Relaxed structures from a DFT study of these cases:
- an In dangling bond (backed by two P and one O) with added F near the interface of HfO2 on In-terminated InP(001)
- an In dangling bond (backed by two P and one O) near the interface of HfO2 on In-terminated InP(001)

They can include metastable forms and reference structures, such as a clean host or a free molecule. Learned potentials proposed many of the starting structures, and made any amorphous part.

A periodic cell (FHHf40In48O91P40, charge +1, net moment 1 μB), relaxed in r2SCAN:
221
Lattice="11.8136 0 0 0 11.8136 0 -0.8021 0.7051 27.9106" pbc="T T T"
In 9.186 5.574 0.133
In 5.476 9.302 0.219
O 1.522 1.645 0.281
In 0.038 8.741 0.344
In -0.022 3.334 0.83
In 2.928 0.177 1.204
P 7.241 4.478 1.461
P 10.141 7.438 1.645
P 4.194 7.598 1.608
P 10.197 1.609 1.65
P 1.583 4.969 1.734
P 7.198 10.534 1.716
P 4.508 1.96 1.865
P 1.206 10.384 1.956
In 5.776 6.056 2.973
In 8.643 3.087 3.145
In 8.668 8.97 3.143
In 11.548 0.213 3.297
In 5.857 0.276 3.285
In 2.812 3.345 3.267
In 11.691 6.109 3.255
In 2.824 8.944 3.319
P 1.334 1.707 4.635
P 10.129 4.604 4.635
P 7.166 7.511 4.59
P 4.348 4.742 4.696
P 10.095 10.466 4.678
P 4.297 10.553 4.664
P 7.262 1.707 4.792
P 1.285 7.574 4.788
In 2.766 0.206 6.145
In 11.605 3.125 6.133
In 8.651 6.074 6.134
In 5.728 9.009 6.136
In 5.716 3.19 6.187
In 2.793 6.103 6.215
In 11.595 9.069 6.207
In 8.684 11.95 6.211
P 4.21 1.706 7.627
P 1.248 4.622 7.614
P 10.104 7.563 7.629
P 7.19 10.468 7.647
P 1.266 10.562 7.648
P 10.164 1.627 7.657
P 7.178 4.64 7.682
P 4.232 7.601 7.682
In 5.684 11.988 9.042
In 8.648 3.1 9.105
In 2.699 3.162 9.109
In -0.236 6.092 9.109
In 2.691 9.05 9.142
In 5.669 6.093 9.175
In 8.649 8.997 9.163
In -0.218 11.972 9.199
P 4.193 10.566 10.54
P 7.15 1.603 10.558
P 1.23 1.722 10.622
P 10.1 4.599 10.565
P 4.095 4.665 10.637
P 1.187 7.583 10.628
P 7.162 7.544 10.652
P 10.149 10.419 10.678
In 5.59 3.079 11.942
In 5.632 9.075 12.009
In 8.6 11.896 12.047
In 2.723 12.035 12.012
In -0.202 3.25 12.111
In 8.619 5.991 12.101
In 2.569 6.122 12.192
In -0.285 8.903 12.294
P 10.043 1.685 13.427
P 7.022 4.509 13.447
P 4.138 7.708 13.533
P 1.335 10.547 13.509
P 4.201 1.645 13.572
P 7.074 10.484 13.563
P 10.005 7.333 13.734
P 0.991 4.787 13.751
In 2.852 3.425 14.711
In 11.371 11.852 14.717
In 8.331 2.865 14.846
In 5.624 6.11 14.798
In 8.393 8.863 15.001
In 2.972 9.369 15.077
In 5.784 12.082 15.051
O 10.158 10.195 15.192
O 3.98 5.069 15.609
In 10.975 6.003 15.777
O 7.201 1.488 15.95
O 9.492 4.304 15.903
O 7.072 7.179 15.9
O 4.46 10.635 16.03
H 2.121 8.94 16.513
O -0.461 7.942 16.749
O 2.461 3.075 16.766
O -0.257 11.835 16.795
O 0.876 5.633 17.138
Hf 10.635 9.861 17.077
O 8.566 9.052 17.178
Hf 3.05 5.09 17.403
O 4.997 1.168 17.655
O 6.932 3.644 17.683
Hf 8.861 4.108 17.786
O 2.924 7.1 17.828
O 6.759 11.251 17.821
O 9.065 2.066 17.93
Hf 7.15 7.438 17.884
O -0.036 2.791 18.029
O 10.2 5.776 17.952
Hf 4.777 10.874 17.967
Hf 7.05 1.534 18.163
Hf 3.307 2.02 18.237
Hf 0.917 7.55 18.224
O 5.418 6.328 18.336
O 5.786 8.838 18.333
O 0.539 9.554 18.348
Hf 10.865 1.075 18.404
O 4.314 3.858 18.356
O 9.684 11.128 18.36
O 2.86 11.787 18.45
Hf -0.003 4.545 18.816
O 7.786 5.635 18.928
Hf 8.03 10.219 19.101
O 1.967 4.842 19.214
Hf 5.923 4.559 19.418
Hf 4.179 7.641 19.386
O 8.442 8.024 19.45
O 3.887 9.765 19.53
O 9.847 4.132 19.609
Hf 1.793 10.43 19.688
O 0.39 11.904 19.669
O 6.273 2.605 19.848
O -0.279 6.878 19.908
O 2.072 8.167 19.946
O 7.671 12.288 19.909
Hf 9.443 6.348 20.007
O 3.015 2.463 20.165
O 4.078 5.635 20.485
O 10.343 1.512 20.576
O 9.433 10.232 20.681
O 0.217 4.105 20.826
O 6.743 9.916 20.776
O 4.973 12.058 20.765
Hf 2.239 4.288 21.167
O 4.831 7.979 21.338
Hf 10.902 11.514 21.308
Hf 6.709 1.385 21.447
O 0.433 9.858 21.352
Hf 4.843 10.14 21.429
Hf 10.175 3.316 21.49
O 6.442 5.02 21.453
O 2.759 11.079 21.573
O 9.234 5.243 21.723
Hf 0.878 7.711 21.674
Hf 3.305 1.247 21.766
O 8.199 2.758 22.106
Hf 8.192 9.996 22.237
O 1.83 2.667 22.298
Hf 4.964 6.152 22.287
O 4.94 2.156 22.423
O 1.701 5.957 22.361
O 8.214 8.05 22.554
O 0.488 12.238 22.721
O 2.311 8.699 22.868
O 6.934 11.643 22.87
O 3.756 4.566 22.998
O -0.492 7.712 23.001
O 9.762 11.199 22.967
Hf 7.777 4.626 23.137
Hf 1.43 10.479 23.221
O 11.061 3.335 23.357
O 4.77 10.146 23.419
O 6.487 6.111 23.808
O 3.038 1.224 23.893
Hf 0.71 2.061 23.977
O 6.29 3.374 24.093
O 4.004 6.814 24.075
Hf 4.295 3.007 24.23
O 9.063 5.875 24.31
Hf 2.159 5.711 24.392
O 8.107 9.843 24.36
Hf 8.053 7.717 24.515
O -0.093 9.912 24.452
O 2.084 3.621 24.684
Hf 3.698 8.815 24.74
O 8.728 3.373 24.771
O 6.019 8.474 24.815
Hf 6.311 10.718 24.814
O 10.859 0.869 24.944
O 0.117 5.813 24.852
O 2.473 10.509 24.905
Hf -0.205 7.897 25.002
Hf 9.9 10.765 24.953
O 5.465 0.856 25.106
Hf 7.305 2.07 25.239
Hf 10.343 4.541 25.19
O 1.911 7.632 25.201
O 9.752 8.462 25.525
O 8.157 12.083 25.582
Hf 5.471 6.526 25.668
Hf 3.463 12.113 25.782
O 1.467 1.161 25.948
O 4.881 4.631 25.896
O -0.136 3.139 25.982
O 4.628 10.338 26.03
O 3.716 2.399 26.373
O 7.323 6.77 26.367
O 4.119 7.729 26.58
Hf 1.874 3.292 26.695
O 2.212 5.248 26.673
Hf -0.453 1.087 26.813
F 6.996 10.288 26.843
O 10.586 10.999 26.922
O 6.839 2.338 27.13
O 0.294 8.137 27.109
O 9.879 5.038 27.151
In 2.126 7.177 27.533
In 5.183 3.524 27.723
O 3.299 11.648 27.764
In 7.794 12.257 27.795
O 9.621 1.571 27.881

A periodic cell (FHHf40In48O91P40), relaxed in r2SCAN:
221
Lattice="11.8136 0 0 0 11.8136 0 -0.8021 0.7051 27.9106" pbc="T T T"
In 9.152 5.576 0.138
O 1.339 1.61 0.242
In 5.549 9.359 0.176
In 11.734 8.771 0.25
In 8.728 0.536 0.63
In 11.695 3.249 0.766
In 2.796 0.147 1.117
P 7.187 4.509 1.501
P 10.091 7.457 1.642
P 4.192 7.653 1.57
P 1.478 4.926 1.71
P 7.226 10.608 1.701
P 4.372 1.925 1.865
P 1.118 10.356 1.954
P 10.194 1.81 2.184
In 5.725 6.111 2.972
In 8.626 9.003 3.142
In 11.648 6.125 3.235
In 5.778 0.255 3.269
In 2.748 3.36 3.264
In 2.791 8.95 3.288
In 8.503 3.283 3.361
In 11.616 0.141 3.463
P 7.129 7.546 4.61
P 1.337 1.733 4.722
P 10.104 4.707 4.742
P 4.304 4.76 4.691
P 10.05 10.447 4.743
P 4.234 10.56 4.685
P 7.16 1.704 4.824
P 1.256 7.581 4.781
In 2.76 0.218 6.206
In 8.64 0.165 6.232
In 5.652 3.217 6.217
In 11.571 3.15 6.178
In 2.764 6.121 6.217
In 8.6 6.15 6.204
In 5.688 9.034 6.15
In 11.584 9.056 6.239
P 1.233 4.646 7.642
P 10.129 1.642 7.683
P 4.192 1.724 7.681
P 7.139 4.659 7.707
P 4.205 7.612 7.699
P 10.089 7.591 7.689
P 7.161 10.483 7.668
P 1.243 10.567 7.681
In 8.62 3.123 9.132
In 2.676 3.184 9.143
In -0.244 6.107 9.147
In 5.678 12.004 9.077
In 5.641 6.113 9.206
In 8.63 9.032 9.199
In 2.68 9.06 9.174
In -0.241 11.985 9.226
P 7.143 1.616 10.59
P 1.219 1.73 10.643
P 10.091 4.609 10.586
P 4.193 10.574 10.563
P 4.08 4.676 10.669
P 1.182 7.593 10.66
P 7.152 7.56 10.671
P 10.136 10.438 10.714
In 5.578 3.085 11.974
In 5.639 9.095 12.043
In 2.731 12.053 12.033
In -0.204 3.265 12.132
In 8.619 6.013 12.121
In 8.586 11.907 12.09
In 2.566 6.133 12.23
In -0.286 8.919 12.327
P 10.052 1.696 13.434
P 7.026 4.52 13.45
P 4.15 7.713 13.548
P 1.357 10.553 13.516
P 4.203 1.65 13.607
P 7.064 10.502 13.609
P 0.993 4.788 13.779
P 10.02 7.339 13.751
In -0.41 11.879 14.714
In 8.345 2.885 14.847
In 2.857 3.431 14.753
In 5.639 6.117 14.814
In 8.428 8.884 15.016
In 2.989 9.369 15.097
In 5.769 12.093 15.134
O 10.215 10.2 15.177
O 3.999 5.073 15.619
In 11.003 6.01 15.808
O 7.248 1.488 15.934
O 9.51 4.312 15.889
O 7.11 7.159 15.899
O 4.451 10.616 16.065
H 2.083 8.843 16.46
O 2.508 3.07 16.8
O -0.421 7.943 16.759
O -0.164 11.84 16.777
O 0.938 5.651 17.145
Hf 10.728 9.877 17.062
O 8.621 9.056 17.161
Hf 3.114 5.106 17.447
O 5.051 1.157 17.593
O 6.984 3.623 17.683
Hf 8.912 4.089 17.785
O 6.805 11.237 17.767
O 9.113 2.051 17.916
O 10.238 5.761 17.931
O 2.986 7.108 17.861
Hf 7.17 7.405 17.884
O -0.032 2.821 17.983
Hf 4.827 10.853 18.008
Hf 7.107 1.514 18.148
Hf 0.977 7.558 18.231
Hf 3.386 2.011 18.25
O 5.792 8.809 18.262
O 0.624 9.561 18.334
O 9.754 11.146 18.307
Hf 10.934 1.083 18.396
O 4.383 3.85 18.355
O 5.459 6.309 18.377
O 2.922 11.783 18.463
Hf 0.043 4.556 18.816
O 7.826 5.597 18.945
Hf 8.103 10.192 19.019
O 2.019 4.814 19.217
Hf 5.977 4.537 19.439
Hf 4.232 7.661 19.442
O 8.492 7.977 19.398
O 9.897 4.135 19.603
O 3.966 9.768 19.577
O 0.449 11.892 19.645
Hf 1.871 10.426 19.718
O 6.316 2.561 19.834
O -0.234 6.854 19.893
O 7.724 12.244 19.873
Hf 9.474 6.322 20.03
O 2.121 8.168 19.964
O 3.105 2.477 20.174
O 10.387 1.491 20.533
O 4.102 5.637 20.5
O 6.809 9.782 20.607
O 9.504 10.145 20.59
O 4.988 12.073 20.65
O 0.258 4.091 20.813
Hf 2.279 4.268 21.178
O 0.482 9.847 21.338
Hf 10.928 11.476 21.264
Hf 6.757 1.344 21.414
O 4.87 7.986 21.392
Hf 10.207 3.292 21.482
O 6.446 4.954 21.469
Hf 5.019 10.211 21.486
O 2.81 11.086 21.588
O 9.25 5.187 21.727
Hf 0.91 7.702 21.684
Hf 3.366 1.246 21.774
O 8.224 2.7 22.061
Hf 8.218 9.854 22.116
O 1.857 2.628 22.263
Hf 4.976 6.118 22.309
O 1.745 5.937 22.372
O 5.037 2.075 22.467
O 8.21 7.918 22.472
O 6.729 11.343 22.593
O 0.493 12.219 22.663
O 2.271 8.675 22.919
O 9.714 11.145 22.855
O 3.826 4.486 23.014
O -0.512 7.68 22.954
Hf 7.785 4.547 23.161
Hf 1.468 10.503 23.222
O 11.116 3.347 23.311
O 4.677 10.145 23.453
O 6.484 6.034 23.82
O 3.031 1.19 23.884
Hf 0.733 2.036 23.938
O 3.987 6.778 24.083
O 6.415 3.265 24.243
O 8.071 9.751 24.223
Hf 4.431 2.935 24.309
O 9.052 5.867 24.287
Hf 2.169 5.673 24.404
O -0.129 9.922 24.372
Hf 8.019 7.676 24.467
O 8.816 3.372 24.676
O 2.076 3.607 24.676
Hf 3.693 8.8 24.744
O 10.865 0.835 24.793
O 0.124 5.835 24.829
O 5.985 8.408 24.774
Hf 6.32 10.755 24.795
Hf 9.807 10.767 24.854
Hf -0.207 7.936 24.951
O 2.422 10.473 24.959
O 8.057 12.046 25.029
O 5.426 0.866 25.134
Hf 10.358 4.576 25.156
O 1.909 7.605 25.243
Hf 7.544 2.057 25.492
O 9.734 8.453 25.474
Hf 5.459 6.512 25.671
Hf 3.436 12.093 25.778
O 1.408 1.176 25.926
O -0.164 3.162 25.918
O 4.847 4.609 25.887
O 4.616 10.321 26.018
O 3.666 2.383 26.392
O 7.319 6.753 26.36
O 4.122 7.694 26.6
Hf -0.689 1.163 26.681
Hf 1.806 3.247 26.663
O 2.175 5.208 26.714
F 7.008 10.33 26.712
O 10.476 11.049 26.866
O 9.229 1.791 26.953
O 9.832 5.019 27.148
O 0.249 8.168 27.088
O 6.674 2.399 27.304
In 2.092 7.187 27.493
In 5.022 3.563 27.758
O 3.273 11.639 27.772

A periodic cell (FHHf40In48O91P40, charge +2), relaxed in HSE06:
221
Lattice="11.8136 0 0 0 11.8136 0 -0.8021 0.7051 27.9106" pbc="T T T"
In 9.099 5.696 0.14
In 5.476 9.36 0.223
O 10.333 0.896 0.313
O 1.674 1.497 0.274
In 0.036 3.56 0.54
In 0.116 8.835 0.457
In 3.031 0.172 1.24
P 7.235 4.448 1.405
P 4.296 7.62 1.63
P 10.517 1.773 1.713
P 1.674 4.965 1.713
P 10.195 7.462 1.655
P 7.222 10.582 1.746
P 4.636 1.95 1.847
P 1.344 10.371 2.058
In 8.64 3.07 3.045
In 5.837 6.04 2.979
In 8.731 8.992 3.132
In 2.902 3.308 3.218
In -0.069 6.086 3.227
In 5.898 0.283 3.336
In -0.097 0.19 3.373
In 2.928 8.899 3.382
P 10.19 4.522 4.549
P 7.242 7.506 4.566
P 1.445 1.724 4.666
P 4.396 4.724 4.674
P 4.37 10.537 4.701
P 10.16 10.48 4.666
P 7.354 1.711 4.774
P 1.337 7.528 4.781
In -0.149 3.112 6.13
In 8.719 6.024 6.072
In 5.805 8.982 6.144
In 2.84 0.185 6.173
In 5.782 3.184 6.164
In 2.844 6.069 6.211
In -0.163 9.043 6.185
In 8.75 11.945 6.211
P 10.224 1.619 7.647
P 4.285 1.701 7.616
P 1.295 4.605 7.609
P 7.242 4.631 7.648
P 10.154 7.522 7.58
P 1.311 10.54 7.628
P 7.253 10.459 7.636
P 4.283 7.58 7.661
In 5.737 11.97 9.034
In 2.751 3.14 9.094
In 8.696 3.089 9.084
In -0.197 6.073 9.094
In 5.723 6.075 9.144
In 2.739 9.028 9.119
In 8.706 8.964 9.127
In -0.168 11.949 9.18
P 7.197 1.596 10.534
P 10.14 4.581 10.55
P 4.227 10.552 10.516
P 1.269 1.704 10.595
P 4.145 4.654 10.604
P 7.21 7.526 10.618
P 1.225 7.567 10.599
P 10.193 10.395 10.645
In 5.633 3.071 11.913
In 5.669 9.052 11.966
In 8.644 11.88 12.006
In 2.749 12.017 11.988
In -0.171 3.218 12.09
In 8.647 5.967 12.075
In 2.605 6.101 12.153
In -0.245 8.883 12.261
P 10.065 1.661 13.415
P 7.046 4.502 13.431
P 4.234 1.637 13.525
P 4.167 7.694 13.485
P 1.344 10.542 13.489
P 7.119 10.457 13.51
P 1.033 4.763 13.71
P 10.033 7.313 13.704
In 2.886 3.402 14.682
In 11.356 11.803 14.711
In 8.351 2.854 14.825
In 5.626 6.095 14.775
In 8.402 8.824 14.964
In 3.005 9.365 15.018
In 5.829 12.065 14.966
O 10.155 10.154 15.193
O 3.981 5.063 15.593
In 10.985 5.978 15.738
O 7.175 1.503 15.925
O 9.499 4.295 15.91
O 7.039 7.178 15.885
O 4.492 10.653 15.974
H 2.201 8.929 16.479
O 2.456 3.059 16.734
O -0.482 7.906 16.741
O -0.348 11.821 16.792
O 0.848 5.604 17.132
O 8.559 9.009 17.136
Hf 10.577 9.822 17.088
Hf 3.002 5.066 17.359
O 4.974 1.173 17.693
O 6.923 3.653 17.687
Hf 8.852 4.106 17.786
O 2.894 7.067 17.822
O 6.742 11.265 17.83
O 9.032 2.06 17.932
Hf 7.177 7.473 17.865
Hf 4.758 10.889 17.912
O -0.068 2.747 18.043
O 10.21 5.761 17.987
Hf 7.017 1.544 18.15
Hf 3.283 2.03 18.242
Hf 0.889 7.536 18.201
O 4.293 3.876 18.332
O 5.435 6.365 18.334
O 0.529 9.53 18.31
Hf 10.804 1.04 18.391
O 5.856 8.883 18.394
O 9.636 11.072 18.407
O 2.837 11.808 18.409
Hf -0.025 4.5 18.812
O 7.789 5.655 18.897
O 1.946 4.756 19.194
Hf 7.935 10.255 19.196
Hf 4.186 7.639 19.345
Hf 5.903 4.574 19.378
O 3.854 9.755 19.442
O 8.454 8.05 19.467
O 9.819 4.105 19.619
Hf 1.772 10.457 19.649
O 0.333 11.904 19.663
O 6.245 2.629 19.846
O -0.277 6.905 19.938
O 2.081 8.15 19.928
O 7.612 12.31 19.911
Hf 9.435 6.348 19.977
O 3.031 2.434 20.185
O 4.016 5.639 20.47
O 10.327 1.506 20.675
O 0.182 4.122 20.83
O 9.332 10.318 20.765
O 4.981 12.022 20.92
O 6.687 10.025 20.957
Hf 2.204 4.235 21.154
O 0.414 9.832 21.235
O 4.853 7.954 21.286
Hf 10.893 11.492 21.308
Hf 6.648 1.427 21.444
O 6.394 5.046 21.425
Hf 10.158 3.336 21.515
Hf 4.661 10.078 21.46
O 2.711 11.074 21.488
Hf 0.971 7.692 21.59
O 9.235 5.289 21.723
Hf 3.276 1.202 21.798
O 8.168 2.835 22.069
O 1.719 2.583 22.225
O 1.611 5.942 22.346
Hf 4.893 6.141 22.259
O 4.895 2.194 22.419
Hf 8.162 10.037 22.355
O 8.276 8.114 22.612
O 2.513 8.743 22.714
O 0.47 12.069 22.796
O 3.648 4.544 22.982
Hf 7.715 4.651 23.094
O 9.928 10.941 23.091
O -0.046 8.257 23.188
O 7.197 12.143 23.221
Hf 1.073 10.15 23.298
O 11.052 3.315 23.426
O 4.92 10.223 23.41
O 6.423 6.129 23.774
O 3 1.343 23.9
Hf 0.712 1.955 23.898
O 3.929 6.779 24.05
O 6.266 3.357 24.074
Hf 4.274 3.051 24.233
O 8.971 5.879 24.304
Hf 2.05 5.741 24.406
O 8.003 9.868 24.437
Hf 7.974 7.722 24.547
Hf 3.66 8.818 24.648
O 8.699 3.331 24.692
O 1.861 3.648 24.679
O 2.479 10.568 24.65
O -0.006 5.902 24.824
O 5.914 8.441 24.802
Hf 7.352 1.858 24.857
O -0.078 10.012 24.979
Hf 6.221 10.685 24.983
O 10.695 0.946 25.053
Hf 10.247 4.553 25.147
O 1.869 7.707 25.143
Hf 9.829 10.764 25.118
O 5.365 0.774 25.16
Hf -0.219 7.943 25.249
Hf 5.383 6.509 25.644
O 9.667 8.471 25.554
Hf 3.369 12.098 25.715
O 4.807 4.598 25.837
O 8.092 11.97 25.829
O 1.318 1.234 25.851
O 4.462 10.278 26.02
O 3.633 2.402 26.339
O -0.369 3.316 26.409
O 7.222 6.798 26.365
O 2.139 5.285 26.611
O 4.033 7.667 26.552
Hf 1.831 3.298 26.674
Hf -0.521 1.165 26.889
O 6.849 2.309 26.87
F 6.746 10.103 26.955
O 9.758 5.234 27.086
O 10.501 11.107 27.117
O 0.338 8.141 27.246
In 5.253 3.44 27.593
In 2.188 7.15 27.63
O 3.259 11.653 27.708
In 7.644 12.431 27.828

A periodic cell (FHHf40In48O91P40, charge +1, net moment 1 μB), relaxed in HSE06:
221
Lattice="11.8136 0 0 0 11.8136 0 -0.8021 0.7051 27.9106" pbc="T T T"
O 10.431 0.835 0.026
In 9.177 5.583 0.145
In 5.457 9.335 0.241
O 1.543 1.633 0.276
In 0.074 8.755 0.365
In -0.024 3.351 0.843
In 2.935 0.187 1.218
P 7.26 4.468 1.486
P 10.232 1.595 1.646
P 10.167 7.44 1.648
P 4.211 7.595 1.611
P 7.199 10.534 1.732
P 1.595 4.959 1.752
P 4.525 1.956 1.881
P 1.231 10.386 1.989
In 5.794 6.054 2.981
In 8.687 8.966 3.143
In 8.677 3.079 3.156
In 11.566 0.215 3.315
In 5.869 0.275 3.301
In 2.827 3.338 3.279
In 11.702 6.109 3.264
In 2.847 8.936 3.329
P 1.35 1.707 4.649
P 10.146 4.609 4.646
P 7.182 7.513 4.592
P 4.361 4.742 4.699
P 4.31 10.55 4.673
P 10.105 10.466 4.681
P 7.279 1.707 4.794
P 1.301 7.571 4.79
In 2.78 0.201 6.15
In 11.618 3.126 6.137
In 8.664 6.076 6.134
In 5.743 9.008 6.137
In 5.731 3.188 6.185
In 2.804 6.099 6.216
In 11.608 9.065 6.202
In 8.694 11.949 6.211
P 4.224 1.704 7.623
P 1.26 4.622 7.615
P 10.117 7.563 7.626
P 7.201 10.468 7.646
P 1.276 10.557 7.643
P 10.174 1.626 7.653
P 7.192 4.639 7.675
P 4.244 7.6 7.677
In 5.691 11.985 9.037
In 8.66 3.1 9.097
In 2.71 3.158 9.101
In -0.229 6.088 9.105
In 2.702 9.046 9.133
In 5.681 6.091 9.162
In 8.661 8.995 9.154
In -0.209 11.967 9.186
P 7.159 1.603 10.544
P 4.199 10.564 10.532
P 1.235 1.717 10.606
P 10.11 4.594 10.561
P 4.106 4.665 10.619
P 7.176 7.539 10.637
P 1.194 7.579 10.616
P 10.16 10.416 10.667
In 5.6 3.081 11.921
In 5.642 9.067 11.986
In 8.609 11.895 12.024
In 2.723 12.033 11.997
In -0.195 3.237 12.1
In 8.625 5.985 12.091
In 2.576 6.114 12.17
In -0.276 8.896 12.278
P 10.042 1.676 13.416
P 7.024 4.508 13.432
P 4.207 1.649 13.54
P 4.143 7.704 13.502
P 1.33 10.55 13.494
P 7.089 10.473 13.534
P 1.008 4.775 13.727
P 10.01 7.327 13.727
In 2.867 3.421 14.698
In 11.355 11.834 14.708
In 8.327 2.859 14.828
In 5.617 6.107 14.777
In 8.392 8.854 14.989
In 2.989 9.378 15.037
In 5.795 12.08 14.998
O 10.155 10.177 15.185
O 3.982 5.068 15.601
In 10.965 5.999 15.773
O 7.174 1.499 15.928
O 9.474 4.294 15.894
O 7.043 7.178 15.89
O 4.468 10.658 15.992
H 2.175 8.934 16.487
O 2.468 3.065 16.75
O -0.47 7.932 16.748
O -0.295 11.833 16.782
O 0.863 5.623 17.13
Hf 10.621 9.852 17.072
O 8.555 9.044 17.158
Hf 3.027 5.077 17.385
O 4.985 1.16 17.675
O 6.926 3.637 17.696
Hf 8.854 4.099 17.778
O 2.909 7.082 17.829
O 6.744 11.249 17.829
O 9.047 2.058 17.925
O 10.2 5.757 17.942
Hf 7.14 7.449 17.871
Hf 4.764 10.87 17.937
O -0.058 2.778 18.024
Hf 7.029 1.533 18.163
Hf 3.3 2.02 18.242
Hf 0.905 7.543 18.219
O 5.769 8.843 18.32
O 0.544 9.549 18.324
Hf 10.839 1.066 18.398
O 4.302 3.864 18.35
O 5.423 6.34 18.363
O 9.671 11.109 18.362
O 2.852 11.787 18.441
Hf -0.011 4.53 18.811
O 7.787 5.637 18.902
Hf 8.008 10.23 19.122
O 1.958 4.815 19.2
Hf 5.916 4.557 19.411
Hf 4.166 7.642 19.378
O 8.433 8.025 19.441
O 3.875 9.768 19.517
O 9.839 4.132 19.604
Hf 1.78 10.431 19.677
O 0.364 11.89 19.661
O 6.261 2.604 19.852
O -0.288 6.873 19.898
O 2.057 8.171 19.934
O 7.649 12.293 19.907
Hf 9.432 6.34 19.987
O 3.009 2.45 20.171
O 4.057 5.63 20.494
O 10.337 1.513 20.585
O 9.403 10.257 20.697
O 0.21 4.1 20.818
O 6.726 9.931 20.804
O 4.97 12.056 20.822
Hf 2.232 4.282 21.161
O 4.819 7.974 21.322
O 0.425 9.858 21.341
Hf 10.893 11.516 21.31
O 6.432 5.033 21.449
Hf 4.812 10.125 21.431
Hf 6.694 1.39 21.456
Hf 10.168 3.325 21.491
O 2.748 11.081 21.572
O 9.226 5.249 21.712
Hf 0.882 7.706 21.67
Hf 3.305 1.248 21.782
O 8.193 2.774 22.108
O 1.826 2.669 22.301
Hf 4.953 6.152 22.285
Hf 8.178 10.018 22.266
O 4.933 2.182 22.425
O 1.693 5.951 22.355
O 8.199 8.075 22.583
O 0.491 12.234 22.723
O 2.321 8.702 22.845
O 6.968 11.689 22.914
O 3.745 4.578 23.012
O -0.459 7.738 23.019
O 9.784 11.167 22.985
Hf 7.766 4.631 23.136
Hf 1.403 10.458 23.213
O 11.05 3.335 23.36
O 4.799 10.133 23.421
O 6.475 6.113 23.81
O 3.054 1.251 23.901
Hf 0.703 2.064 23.974
O 6.287 3.373 24.105
O 4 6.818 24.076
Hf 4.29 3.022 24.235
O 9.048 5.872 24.312
Hf 2.145 5.723 24.392
O 8.1 9.855 24.388
Hf 8.049 7.723 24.531
O -0.084 9.918 24.488
O 2.07 3.631 24.684
Hf 3.697 8.817 24.744
O 8.719 3.376 24.781
O 6.015 8.472 24.842
Hf 6.303 10.716 24.841
O 0.102 5.821 24.866
O 2.492 10.53 24.864
O 10.854 0.872 24.955
Hf -0.2 7.903 25.024
Hf 9.903 10.767 24.976
O 5.465 0.847 25.129
Hf 7.304 2.061 25.235
Hf 10.33 4.546 25.201
O 1.904 7.644 25.183
O 9.752 8.469 25.528
O 8.168 12.088 25.634
Hf 5.465 6.527 25.671
Hf 3.456 12.122 25.782
O 1.46 1.177 25.931
O 4.888 4.633 25.931
O -0.15 3.145 25.997
O 4.608 10.335 26.047
O 3.708 2.407 26.377
O 7.316 6.769 26.38
O 4.097 7.715 26.573
Hf 1.87 3.299 26.687
O 2.201 5.259 26.667
Hf -0.449 1.099 26.817
F 6.969 10.3 26.866
O 10.627 11.001 26.935
O 6.837 2.338 27.128
O 0.319 8.146 27.129
O 9.872 5.045 27.17
In 2.135 7.171 27.547
In 5.197 3.526 27.738
O 3.281 11.66 27.766
In 7.772 12.282 27.818
